{"compound": "R-3m B(10-11) on F-43m BN(111)A, fit 4", "method": "r2SCAN+rVV10 with HSE06 band edges", "valence band offset (B relative to BN) [eV]": 2.30, "conduction band offset (B relative to BN) [eV]": -1.44}
{"compound": "P63mc InN(11-20) on P4mm BaTiO3(110)", "method": "r2SCAN+rVV10 with HSE06 band edges", "valence band offset (InN relative to BaTiO3) [eV]": 1.60, "conduction band offset (InN relative to BaTiO3) [eV]": -1.00}
{"compound": "P63/mmc WSe2(0001) on Amm2 BaTiO3(100)", "method": "r2SCAN+rVV10 with HSE06 band edges", "valence band offset (WSe2 relative to BaTiO3) [eV]": 1.97, "conduction band offset (WSe2 relative to BaTiO3) [eV]": -0.132}
{"compound": "Ho2O2Se(01-11) [P-3m1]/Si(110) [Fd-3m] heterointerface, fit 3", "method": "r2SCAN+rVV10 with HSE06 band edges", "remark": "4f levels left out", "valence band offset (Ho2O2Se relative to Si) [eV]": -1.39, "conduction band offset (Ho2O2Se relative to Si) [eV]": 0.459}